{"formula": "non-crystalline In–Ga–Zn oxide with [In]:[Ga]:[Zn] = 5:1:6", "case": "O atom (bonded to 1 Ga and 3 Zn; 2.75 Å from the defect) at interstitial H (charge -1; as H on metal; nearest metals In at 1.8 Å, Ga at 2.2 Å, Zn at 2.6 Å, Zn at 2.7 Å and Ga at 2.9 Å)", "xc": "LAK on r²SCAN geometries", "remark": "such values missed their lab check; a learned potential made the glass; usually not the lowest form at this charge", "nuclear quadrupole coupling constant C_Q of ¹⁷O [MHz]": -2.21}
{"formula": "clean TiN(100) surface", "case": "Cl atom (bonded to Si, and to Ti of the surface; one of 2 alike) of intact adsorbed SiMe2Cl2, surface concentration Γ = 0.86 nm⁻²", "xc": "r²SCAN on r²SCAN+rVV10 geometries", "remark": "partly dissociated, with a bond stretched by over 18%; at best metastable, as a reacted form is lower", "ground-state q_Bader(Cl) [e]": -0.74, "Bader charge of Cl with the core hole (hole charge included) [e]": -0.06, "adsorbate's uptake of Bader electrons in response to core ionisation (overstates the charge transfer)": 0.36}
{"formula": "shorted Hf₀.₅Zr₀.₅O₂ FeCAP (Pca21 phase, (001) orientation) with CoAl(110) on both sides", "case": "8 cation layers thick, ordered alloy, CsCl-type CoAl strained to match the film, abrupt interfaces, single domain, polarization relative to cubic fluorite", "xc": "PBEsol on r²SCAN+rVV10 geometries", "remark": "not checked against measurements; the electrode is strained by up to 6.9%; sensitive to spin", "electric field in the film perpendicular to the interfaces (positive in the polarisation direction) [MV/cm]": 6.1}
{"formula": "amorphous In-Ga-Zn oxide (In:Ga:Zn = 1:4:1)", "case": "O atom (neighbours Ga at 1.80 Å (which has 4 O), Ga at 1.86 Å (4 O), In at 2.50 Å (6 O)), defect-free, quenched sample 1, 1 eV broadening, energy scale calibrated to ZnO's measured peak", "xc": "r²SCAN with half a core hole", "remark": "such values missed their lab check; a learned potential made the glass", "leading-edge position of the O K-edge XAS at σ_abs = 0.25 Mb [eV]": 532.11, "O K-edge absorption centroid position in the 528–548 eV window [eV]": 538.67, "O K-edge XAS peak position (1st of 3 peaks) [eV]": 533.9, "O K-edge absorption peak energy (2nd of 3 peaks) [eV]": 537.3, "position of the 3rd of 3 oxygen K-edge X-ray absorption peaks [eV]": 545.7}
{"formula": "alpha-quartz SiO₂", "case": "(Liᵢ–N_O) defect complex, charge -1, spin 1/2, about C1 symmetry, nucleus: Si with 4 O at 1.60 to 1.62 Å, 3.14 Å from the atom with the most spin", "xc": "PBEsol on HSE06 geometries", "remark": "this charge is never the stable one; the isotropic part lacks core polarization", "isotropic HFCC of ²⁹Si [MHz]": -36.7, "anisotropic ²⁹Si hyperfine constant b (A∥ = a + 2b) [MHz]": -1.26}
{"formula": "cubic HfC", "sg": "Fm3̄m", "case": "Ru diffusing by the vacancy mechanism, Hf-substitutional, in a pair with V_Hf, rich limits at Δμi = 0 or zero vacancy formation energy, whichever is reached first, without other compounds", "xc": "PBEsol on r²SCAN geometries", "remark": "the same calculation in r2SCAN missed its lab check; a lower path may be missing; diffusion in real samples may be far faster", "Ea for diffusion, equilibrium cv, Hf-rich [eV]": 11.40, "Ea for diffusion, equilibrium cv, C-rich [eV]": 10.18}
{"formula": "product complex for the gas-phase ligand-exchange reaction RhF₆ + BCl₃ → RhClF₅ + BCl₂F", "case": "quartet state", "xc": "PBE0-D3(BJ)//ωB97X-D3(BJ)", "remark": "not checked against measurements", "ΔH_298 with respect to the isolated reactants [kJ mol⁻¹]": -216.7}
{"formula": "near-interface C_Si defect in Al₂O₃/4H-SiC(0001)", "case": "0.6 Å from the Al₂O₃/4H-SiC(0001̄) interface (C face, interface 2), on the SiC side, site bonded to 4 C", "xc": "HSE06", "remark": "one site in one model; shallow levels aren't counted; includes a wider rearrangement of the stack", "equilibrium charge state for EF = E_VBM of 4H-SiC [e]": 2, "stable charge state for EF at the 4H-SiC conduction band minimum [e]": -2}
{"formula": "orthorhombic NiSi", "sg": "Pnma", "case": "randomly distributed substitutional Sb on Si sites, 6% of Si sites, equivalent to 3.1 per 100 total lattice sites", "xc": "PBEsol", "D_calc [g/cc]": 6.34, "volumetric strain with respect to the ideal crystal with an equal number of sites (error bar of at least 0.5 percentage points) [%]": 2.5}
{"formula": "P diffusion along the symmetrical [11̄0] tilt boundary (Σ = 3, (111) boundary plane) in face-centred cubic Rh", "xc": "RPBE", "remark": "the same calculation in r2SCAN missed its lab check", "E_seg relative to the most stable bulk Rh site (negative = bound) [eV]": -0.08}
{"formula": "gaseous BCl2(NC4H8)", "case": "name: dichloro(pyrrolidino)borane", "xc": "G0W0@ωB97X-D3(BJ)//ωB97X-D3(BJ)", "BE of occupied level 13 (levels counted from the highest, degeneracies grouped) [eV]": 15.9, "BE of occupied level 14 (levels counted from the highest, degeneracies grouped) [eV]": 17.2, "BE of occupied level 15 (levels counted from the highest, degeneracies grouped) [eV]": 18.0, "BE of occupied level 16 (levels counted from the highest, degeneracies grouped) [eV]": 19.9}
{"formula": "gaseous SiH2Me2", "case": "name: dimethylsilane", "xc": "binary-encounter-Bethe (BEB) theory on G0W0 levels//ωB97X-D3(BJ)", "remark": "not checked against measurements", "electron-impact total ionization cross section (TICS) at 12 eV [Å²]": 0.106, "electron-impact total ionization cross section (TICS) at 15 eV [Å²]": 1.23, "electron-impact total ionization cross section (TICS) at 20 eV [Å²]": 3.92, "electron-impact total ionization cross section (TICS) at 30 eV [Å²]": 7.59, "electron-impact total ionization cross section (TICS) at 50 eV [Å²]": 10.2, "electron-impact total ionization cross section (TICS) at 70 eV [Å²]": 10.6}